DFT results

r2SCAN+U run on FFeO₄Sr₃ [No. 140] finished: elastic tensor component C11 = 146 GPa, elastic tensor component C12 = 60.5 GPa, elastic tensor component C13 = 61.9 GPa, elastic tensor component C33 = 191 GPa, elastic tensor component C44 = 54.2 GPa, elastic tensor component C66 = 55.2 GPa
r2SCAN+U+rVV10 run on Br₂FeO₃Sb₂ [No. 2] finished: valence-band density-of-states effective mass = 7.7 mₑ, VB effective density of states at room temperature = 5.3e+20 per cm³, VB1–VB2 splitting in the spin channel of the VBM = 0.00 eV
r2SCAN+U shifted to the HSE06 gap run on CdCl₆FeNa₂ [No. 1] finished: refractive index n (λ → ∞) = 1.77, ion-clamped dielectric constant = 3.14, index of refraction at 589 nm = 1.81, optical birefringence (λ → ∞) = 0.010, double refraction for 589 nm light = 0.012, Abbe number = 30
r²SCAN run on Au₂BaGaSn [No. 129] finished: reflectivity (450 nm) = 50 %, reflectivity (550 nm) = 60 %, reflectivity (633 nm) = 60 %, reflectivity (650 nm) = 60 %